First-principles data

Crystal & Space group & System & Functional & Remark & Result \\
\hline
4H-SiC & P63mc & Pt on Si's site, on the hexagonal site of Si, net spin 3 μB at charge -1 and 2 μB at charge -2 & DD-r2SCAN & - & ε(-/2-) − E$_v$ 2.84 eV; E$_c$ − ε(-/2-) 0.66 eV \\
NiSi$_2$ & Fm$\bar{3}$m, cubic & free-standing (111) slab, 0.62 nm thick,, 6-atomic-layer slab, Si-terminated on both sides, unrelaxed spacing of 0.78 Å to the subsurface Ni layer, ordered O adlayer of 8 atoms/nm² on the top surface & r2SCAN & this method missed its lab check on elements' work functions & electron work function W, mean of the top and bottom sides 5.45 eV \\
LuPdIn & P-62m & averaged over orientations, single crystal with fully diffuse surfaces & RPBE + a Boltzmann size-effect model & not checked against measurements; its bulk resistivity comes from a calculation that missed its lab check & ρ$_{film}$ (5 nm, 295 K) 67.6 micro-ohm cm; ρ$_{film}$ (10 nm, 295 K) 56.8 micro-ohm cm; ρ$_{film}$ (20 nm, 295 K) 51.4 micro-ohm cm; ρ$_{film}$ (50 nm, 295 K) 48.4 micro-ohm cm \\
amorphous InGaZnO4 of low density (5.24 g/cm³) & - & O atom (bonded to 1 In, 1 Ga and 1 Zn; 2.35 Å from the defect) at interstitial H (charge +1; as a hydroxyl; nearest metals Zn at 2.4 Å, In at 2.6 Å, In at 2.9 Å, In at 3.1 Å and Ga at 3.2 Å) & r2SCAN & not checked against measurements; a learned potential made the glass; without the cell's charged background, about 0.2 eV higher per unit of positive charge; with the core hole its sign may differ & initial-state O 1s core-level binding energy shift relative to the O average in the defect-free film 0.22 eV; ΔE$_B$(O 1s, initial state) with respect to the same site in the defect-free cell 0.26 eV \\
gas-phase dissociation Sc(SiMe3)Cl2 → ScCl2 + SiMe3 & - & - & r2SCAN-D4//ωB97X-D3(BJ) & not checked against measurements & bond cleavage energy at 0 K 2.18 eV \\
oxygen interstitial (O_i) in a-In-Ga-Zn-O with In:Ga:Zn = 5:1:3 & - & site forming a peroxide in charge state 0, one O bonded to Zn (2.03 Å) and two In (2.18 and 2.65 Å), the other to two In (2.10 and 2.16 Å) & HSE06 (relaxed in HSE06) & a learned potential made the glass; not checked against measurements, and a related check on crystals missed; the RPA puts such levels lower in energy; one site in one model & E$_c$ − ε(0/2-) 0.68 eV \\
reaction MoO(acac)2* → MoO(acac)* + acac* on Mo(110) & - & acac: acetylacetonate & r2SCAN+rVV10//rev-vdW-DF2 & the same calculation in rev-vdW-DF2 missed its lab check; the barrier may be far too high, as the path may not begin at the reactant's lowest pose & E$_a$ from the adsorbed reactant 0.56 eV \\
Ruddlesden-Popper Ba3Ti2O7 & - & (001) film at 0% biaxial strain, space group Fmm2, the ideal Ruddlesden-Popper cell's axes a ≤ b, single domain at 0 K and fixed strain & PBEsol & the same calculation in r2SCAN+rVV10 missed its lab check; functionals disagree on how polar it is; the cell is polar, so this may be a frozen ferroelectric's response & smallest principal value of the zero-frequency dielectric tensor 28.7; middle principal value of the diagonalised static permittivity tensor 55.3; maximum static dielectric eigenvalue ε$_{max}$ 88.6 \\
H$_2$* + O* → OH* + H* on the silicon-terminated (110) surface of Mo$_3$Si & - & - & optB88-vdW//rev-vdW-DF2 & the same calculation in rev-vdW-DF2 missed its lab check & E$_a$ relative to separately adsorbed reactants 0.52 eV \\
neutral Sn atom interacting with a neutral La atom in vacuum & - & energetically most favorable electronic state identified & scalar-relativistic r2SCAN & - & E$_{HOMO}$ at R = 1.4 Å -3.16 eV; E$_{HOMO}$ at R = 1.5 Å -2.90 eV; E$_{HOMO}$ at R = 1.6 Å -2.85 eV; E$_{HOMO}$ at R = 1.8 Å -3.06 eV; E$_{HOMO}$ at R = 2 Å -3.08 eV; E$_{HOMO}$ at R = 2.2 Å -3.27 eV \\
a regular O atom (as a self-trapping site) near the interface of amorphous HfO2 on amorphous In3GaZn2O8 & - & 6.2 Å into the amorphous HfO2 from interface 2, at a site bonded to 2 Hf & HSE06 & one site in one model; this method missed its lab check & (+2/0) charge transition level above the VBM of amorphous In$_3$GaZn$_2$O$_8$ 1.03 eV; E$_C$ − E$_t$ (+2/0, a-In$_3$GaZn$_2$O$_8$) 1.24 eV; (+2/0) charge transition level above the VBM of amorphous HfO$_2$ 0.93 eV; E$_C$ − E$_t$ (+2/0, a-HfO$_2$) 4.63 eV \\
GaAs(110), with one OH on each top Ga and one H on each top As & - & etch step *Ga + *OH + HF(g) + H2O(g) → *Ga-F + H2O(g) + H2O(g) (HF turning OH into H2O, with H2O as the proton's relay), 1.35 nm² slab cell & RPBE//r2SCAN+rVV10 & not checked against measurements; the surface is metastable, as it has a lower form & coadsorption energy of the two molecules before reaction (negative = bound) -0.67 eV; energy of reaction between the separated reactants and the separated products -0.20 eV; overall reaction energy at the most favorable site found, separated reactants to separated products -0.45 eV; ΔE$_{rxn}$ (separated reactants → adsorbed products, before desorption) -0.79 eV \\
TaBe$_{12}$ & I4/mmm, tetragonal & r2SCAN-optimized geometry & LAK + Boltzmann transport with a constant mean free path & the same calculation in r2SCAN missed its lab check & initial slope dρ_H/dB of the ordinary Hall resistivity for B ∥ a at 295 K (negative if electron-like) 2.75 ×10⁻¹⁰ m³/C; ordinary part of the weak-field Hall coefficient at 295 K for H//c (R$_H$ < 0 if electron-like) 2.78 ×10⁻¹⁰ m³/C; ordinary Hall coefficient R$_0$ in the weak-field limit at 295 K, averaged over directions (negative for electron-like carriers) 2.76 ×10⁻¹⁰ m³/C \\
Ti & P6$_3$/mmc, hexagonal & Mg substituting for Ti at an ⟨a⟩-type edge dislocation on the prismatic plane, b = 1/3⟨11-20⟩, line direction [0001], slip plane (1$\bar{1}$00), one defect per 9.2 Å of dislocation line & PBEsol & the same calculation in r2SCAN missed its lab check in other metals & segregation energy to the dislocation, sign chosen so that positive means attraction 0.22 eV \\
zinc-blende BN & - & Co on the B site, lowest-energy structure taken separately for each charge & DD-r2SCAN & not checked against measurements & isotropic elastic dipole in charge state -1 with the Fermi level at the VBM (positive for lattice expansion) 25.5 eV \\
α-quartz SiO$_2$ & - & Si-site vacancy neighboring Zr on the Si site, charge -1, spin 1/2, about C1 symmetry, nucleus: O with 2 Si at 1.61 to 1.62 Å, 2.72 Å from the atom with the most spin & PBEsol on HSE06 geometries & - & ¹⁷O hyperfine coupling (A$_{xx}$ + A$_{yy}$ + A$_{zz}$)/3 -5.20 MHz; ¹⁷O dipolar hyperfine coupling T (A∥ = a$_{iso}$ + 2T) -2.56 MHz; ¹⁷O C$_Q$ -5.35 MHz; N↑ − N↓ in the atom's Voronoi cell 0.014 electrons \\